Computed values

* InGa4AlP6 (P3m1): PBEsol (remark: doubtful) mean electronic dielectric constant ε∞ 10.34, direction-averaged n(0) 3.216
* La4Pt4IBr3 (Cm): rVV10 shear modulus (VRH average) 11.75 GPa, VRH-averaged elastic modulus E 31.37 GPa, highest Gamma-point phonon wavenumber of the calculated cell 168.1 1/cm, energy of mixing ΔE_mix (reference states: LaPtI and LaPtBr, both in space group P-3m1) 2.003 meV/atom, Hill-averaged Poisson ratio 0.335